crystal & case & functional & remark & core-level F 1s binding energy (from the vacuum level of the adsorbate-free surface, calibrated to one measured line) [eV] \\
\hline
F/a-Al2O3 at 7.2 F atoms nm⁻² & surface F atom (bonded to Al; 0.4 Å above the adsorbate-free surface's top heavy atom) beside intact adsorbed ClF3, coverage 0.90 per nm² & HSE06 ΔSCF on r2SCAN+rVV10 geometries & its lab check passed, but had no case like this; one small patch, and a learned potential made the glass; the surface is metastable, as it has a lower form; partly dissociated, with a bond stretched by over 18%; a bond of the surface opens & 692.13 \\
monoclinic HfO2(-111) hydroxylated to 2.3 bridged and 2.3 terminal OH groups/nm² & F atom (bonded to Mo; F-Mo 1.83 Å; one of 2 alike) of intact adsorbed MoF6, coverage 0.76 per nm² & r2SCAN ΔSCF on r2SCAN+rVV10 geometries & its lab check passed, but had no case like this; partly dissociated, with a bond stretched by over 18% & 690.05 \\
surface of dried amorphous SiO2, with exposed Si atoms under strain and 1.4 free OH per square nanometre & F atom (in CF2; bonded to C; one of 2 alike) of reacted CF2 (inserted into a surface Si-O bond), coverage 0.69 per nm² & PBEsol ΔSCF on r2SCAN+rVV10 geometries & its lab check passed, but had no case like this; one small patch, and a learned potential made the glass; the surface is metastable, as it has a lower form; other products may be lower & 692.81 \\